Computed values

K2LiBi in Cmcm; r2SCAN; atomic volume 37 Å^3/atom